First-principles data

We ran r2SCAN molecular dynamics on the recoil ejection of In from the surface of clean In$_{0.5}$Ga$_{0.5}$As(110) surface (PKA: In with 3 In–As bonds to the surface, depth from topmost atom: 0.71 Å, E$_{PKA}$ = 6.059 eV, direction: outward normal, cell: 1.46 nm², temperature: 0 K, one trajectory) and found that its magnetisation integrated within the In's atomic spheres at t = 16.68 fs is 0.00 μ_B, its magnetisation integrated within the In's atomic spheres at t = 35.16 fs is 0.00 μ_B, its magnetisation integrated within the In's atomic spheres at t = 52.34 fs is 0.05 μ_B, its magnetisation integrated within the In's atomic spheres at t = 74.9 fs is 0.01 μ_B, its magnetisation integrated within the In's atomic spheres at t = 98.77 fs is 0.01 μ_B and its magnetisation integrated within the In's atomic spheres at t = 119.97 fs is 0.01 μ_B.